First-principles data

Crystal  Space group  System  Theory  Remark  Result
Hf$_{3}$Nb$_{5}$Ru$_{4}$  I4/mmm, no. 139  +2% uniaxial strain along [001], other dimensions held  r²SCAN+D3(BJ)-ATM+SOC  -  density of states within about 0.4 eV of the Fermi level 0.701 states/eV per atom; energy relative to the unstrained cell 4.551 meV/atom; uniaxial stress, positive in tension 4.312 GPa
W3VSi2C6  P3m1  at 2.5 GPa  r²SCAN  -  density of states within about 0.4 eV of the Fermi level 0.468 states/eV per atom
Sc4Au4CuAg3  I4mm  -  r²SCAN+SOC  -  density of states within about 0.4 eV of the Fermi level 0.339 states/eV per atom; energy of mixing from ScAuAg and ScAuCu in the P4/mmm structure 8.399 meV/atom
B2 RuGa  Pm-3m  -  r²SCAN  -  density of states within about 0.4 eV of the Fermi level 0.807 states/eV per atom; shear modulus (Hill average) 104.4 GPa; Young's modulus (Hill average) 271.7 GPa; elastic constant C11 334.6 GPa; elastic constant C12 174.3 GPa; elastic constant C44 124.7 GPa
ordered W$_{2}$Al$_{0.5}$Ga$_{0.5}$  Cmmm, no. 65  -  r²SCAN  doubtful: the average over energy may be far from the value at the Fermi level itself, and can even change the other way  density of states within about 0.4 eV of the Fermi level 0.611 states/eV per atom
Mg$_{3}$PtPd$_{2}$  P4/mmm, no. 123  -  optB86b-vdW  -  density of states within about 0.4 eV of the Fermi level 0.271 states/eV per atom
In$_{5}$AlN$_{3}$P$_{3}$  P3m1, no. 156  +1.8% shear strain between [0001] and [1-100]  r²SCAN+SOC  -  density of states within about 0.4 eV of the Fermi level 0.053 states/eV per atom; energy relative to the unstrained cell 0.642 meV/atom; shear stress 0.589 GPa
STe$_{2}$  Fmmm, no. 69  -  rVV10  doubtful  density of states within about 0.4 eV of the Fermi level 0.530 states/eV per atom
P$_{2}$SSe$_{2}$  Immm, no. 71  -  PBEsol+D3(BJ)  doubtful  density of states within about 0.4 eV of the Fermi level 0.307 states/eV per atom
WS$_{2}$  R$\bar{3}$m, no. 166  -  r²SCAN  -  density of states within about 0.4 eV of the Fermi level 0.392 states/eV per atom
V$_{3}$Si$_{2}$Ge$_{4}$  C2, no. 5  -  GGA-PBEsol  -  density of states within about 0.4 eV of the Fermi level 0.502 states/eV per atom; shear modulus (Hill average) 128.2 GPa; Young's modulus (Hill average) 304.2 GPa; highest zone-centre vibration of the computed cell 360.1 cm⁻¹; energy of mixing from VGe2 and VSi2 in the P6222 structure 25.28 meV/atom; Poisson's ratio (Hill average) 0.187
FeIr$_{3}$  P4/mmm, no. 123  +3.6% biaxial strain in the (110) plane  AM05  -  density of states within about 0.4 eV of the Fermi level 1.149 states/eV per atom; largest spin moment on one atom 2.591 μB
Ga$_{5}$AlAs$_{4}$N$_{2}$  P3m1, no. 156  -  HSE  -  density of states within about 0.4 eV of the Fermi level 0.048 states/eV per atom
TaNbRh$_{4}$Al$_{6}$  I4/mmm, no. 139  -  PBEsol+SOC  -  density of states within about 0.4 eV of the Fermi level 0.375 states/eV per atom
MgLaMn2Al  F222  -  GGA-PBEsol  -  density of states within about 0.4 eV of the Fermi level 0.968 states/eV per atom; spin polarisation near the Fermi level -0.38 %; largest spin moment on one atom 1.009 μB
Ta3GaC2  P63/mmc  -  HSE  -  density of states within about 0.4 eV of the Fermi level 0.143 states/eV per atom
SrPt$_{4}$Ag  F$\bar{4}$3m, no. 216  -  HSE  -  density of states within about 0.4 eV of the Fermi level 0.436 states/eV per atom; highest zone-centre vibration of the computed cell 222.9 cm⁻¹
Zr$_{2}$SSe$_{2}$Te  Pm, no. 6  -  r²SCAN+rVV10  -  density of states within about 0.4 eV of the Fermi level 0.098 states/eV per atom
rutile WO2  P42/mnm  -  HSE  -  density of states within about 0.4 eV of the Fermi level 0.195 states/eV per atom
Co$_{3}$Pt$_{3}$Ni$_{2}$  Fmmm, no. 69  -  N12  -  density of states within about 0.4 eV of the Fermi level 1.283 states/eV per atom; spin polarisation near the Fermi level -59.51 %; largest spin moment on one atom 1.833 μB
Nb$_{2}$Cu  P4/nmm, no. 129  -  HSEsol  -  density of states within about 0.4 eV of the Fermi level 0.553 states/eV per atom
Ti6Nb4CoPd  I4/mmm  +1.5% biaxial strain in the (110) plane, other dimensions held  r²SCAN  -  density of states within about 0.4 eV of the Fermi level 1.299 states/eV per atom; energy relative to the unstrained cell 6.903 meV/atom; mean in-plane stress, positive in tension 4.309 GPa
Ca$_{2}$NiPtGa  Cm, no. 8  -  HSE  -  density of states within about 0.4 eV of the Fermi level 0.376 states/eV per atom; energy of mixing from Ca2Ni2Ga and Ca2Pt2Ga in the Immm structure -14.90 meV/atom
hcp Sc  P6$_{3}$/mmc, no. 194  -  HSE  -  density of states within about 0.4 eV of the Fermi level 1.316 states/eV per atom
Zr$_{6}$CN$_{5}$  R32, no. 155  -  AM05  -  density of states within about 0.4 eV of the Fermi level 0.596 states/eV per atom
Hf$_{3}$Al$_{2}$B$_{4}$  R32, no. 155  -  OFR2  -  density of states within about 0.4 eV of the Fermi level 0.135 states/eV per atom
TiSe$_{2}$  Pbcn, no. 60  -2.4% biaxial strain in the (001) plane  r²SCAN  doubtful  density of states within about 0.4 eV of the Fermi level 0.375 states/eV per atom
Ti$_{4}$CuHg$_{3}$  I4/mmm, no. 139  -  r²SCAN  doubtful: the cells may be in different spin or electronic states, so their differences needn't come from the stated change  density of states within about 0.4 eV of the Fermi level 0.665 states/eV per atom; energy of mixing from TiHg and TiCu in the P4/mmm structure 20.44 meV/atom
LuVS$_{4}$  C2/c, no. 15  -  GGA-PBEsol  -  density of states within about 0.4 eV of the Fermi level 0.359 states/eV per atom; shear modulus (Hill average) 33.73 GPa; Young's modulus (Hill average) 89.30 GPa; Poisson's ratio (Hill average) 0.324; longitudinal speed of sound in a polycrystal 4.972 km/s; transverse speed of sound in a polycrystal 2.538 km/s
PtAg$_{3}$  Pm$\bar{3}$m, no. 221  -  DFT-LDA  -  density of states within about 0.4 eV of the Fermi level 0.325 states/eV per atom
FePt$_{4}$Ni$_{4}$  I4/mmm, no. 139  -  LDA (VWN)  -  density of states within about 0.4 eV of the Fermi level 1.147 states/eV per atom; spin polarisation near the Fermi level -20.48 %; largest spin moment on one atom 2.904 μB
Hf$_{2}$TaReS$_{4}$Se$_{4}$  C2/m, no. 12  -  rVV10  -  density of states within about 0.4 eV of the Fermi level 0.515 states/eV per atom; shear modulus (Hill average) 26.68 GPa; Young's modulus (Hill average) 65.70 GPa; Poisson's ratio (Hill average) 0.231